First-principles data

crystal	case	theory	remark	ΔH(298 K) relative to separated reactants [kJ mol⁻¹]
intermediate of the gas-phase ligand exchange Ni(CH2CHCH2)Cp + AlCl3 → Ni(CH2CHCH2)Cl + AlCpCl2	singlet, with both the reactant and the product bonds	PBE0-D3(BJ)//ωB97X-D3(BJ)	not checked against measurements; spin-contaminated	-82.3
the product complex of the gas-phase reaction Al(CH3)3 + Si(OH)(OSiH3)3 → Al(CH3)2(OH) + Si(CH3)(OSiH3)3	singlet; second reactant: a molecular model of a lone silanol; surface modeled: silica	PW6B95-D3(BJ)//ωB97X-D3(BJ)	not checked against measurements	-130.6